{"compound": "BeGa2SnAs4", "space_group": "I-4", "method": "r2SCAN", "formation energy from the elements [eV atom⁻¹]": -0.35}
{"compound": "V2Se", "space_group": "P4/nmm", "method": "r²SCAN+rVV10", "ωp,mid/ωp,max (principal values)": 1, "integrated solar absorptance A_sol of an optically flat surface [%]": 45, "T_vis (daylight, 10 nm thick film) [%]": 26, "−ε1/ε2 at 633 nm": 0.00, "633 nm reflectivity [%]": 47, "reflectance difference between polarizations at 633 nm [points]": 11}
{"compound": "MgDy2Si2", "space_group": "No. 127", "method": "r2SCAN", "r2SCAN square-wire resistivity ρ (w = 8 nm, T = 300 K) [μΩ cm]": 40.8}
{"compound": "TiPd2O6", "space_group": "No. 58", "method": "r2SCAN", "volume [Å^3/atom]": 10.5}
{"compound": "VOF", "space_group": "No. 62", "method": "r²SCAN+U", "modulus of rigidity (G) [GPa]": 50, "Young's modulus E [GPa]": 131}
{"compound": "Al8SiSb6Te", "space_group": "No. 216", "method": "r2SCAN", "formation energy from the elements [eV atom⁻¹]": -0.24}
{"compound": "SrCu2SiTe4", "space_group": "I-42m", "method": "HSE06+D3", "calculated lowest direct bandgap [eV]": 0.30, "crystal density [g/cm^3]": 5.84, "energy relative to competing phases [meV atom⁻¹]": 65}
{"compound": "BiSbPo", "space_group": "No. 156", "method": "r²SCAN+rVV10", "volume [Å^3/atom]": 34.6}
{"compound": "zircon-type YAsO4", "system": "temperature: 300", "method": "Boltzmann equation in r²SCAN", "average lattice thermal conductivity at 300 K from the Boltzmann transport equation with r2SCAN [W/(m K)]": 13.45, "minimum over directions of the lattice thermal conductivity κl at 300 K from r2SCAN Boltzmann transport [W/(m K)]": 11.16, "lattice thermal conductivity anisotropy ratio κ_max/κ_min at 300 K (BTE, r2SCAN)": 1.62, "mean fractional phonon linewidth at T = 300 K from r²SCAN Boltzmann transport calculations [%]": 1.20, "relative coherence contribution to the lattice thermal conductivity at 300 K (BTE, r2SCAN) [%]": 3.24}
{"compound": "AlMgB4", "space_group": "No. 71", "method": "r2SCAN", "volume [Å^3/atom]": 8.8}
{"compound": "Zr2Y2O7", "space_group": "No. 227", "method": "r²SCAN0", "volume [Å^3/atom]": 12.9}
{"compound": "HfZrCu2", "space_group": "P4mm", "method": "r²SCAN, Reuss's bound at 300 K", "bulk modulus (Reuss bound) at 300 K calculated with r²SCAN [GPa]": 123.9}
{"compound": "ZnBe3Se4", "space_group": "P-4m2", "system": "carriers: holes", "method": "PBEsol, with HSE06's band energies", "relative contribution of acoustic modes to the resistivity of holes, to the nearest 5% [%]": 5, "hole density-of-states effective mass (HSE06 bands) [m_e]": 0.52}
{"compound": "TiHfO", "space_group": "No. 65", "method": "r2SCAN", "magnetic moment [μB per atom]": 0.00}
{"compound": "MoTiK2N4", "space_group": "No. 29", "method": "HSE06", "calculated energy gap [eV]": 2.70}
{"compound": "TlSe-type InTlS2", "method": "r2SCAN", "modulus of rigidity (G) [GPa]": 13, "Young's modulus E [GPa]": 34}